Calculated properties

With RPBE, we obtain for Ga4As3Bi (Pmm2) (remark: doubtful) a near-Fermi-level density of states (DOS, window half-width ≈ 0.2 eV) of 0.021 states/eV per atom.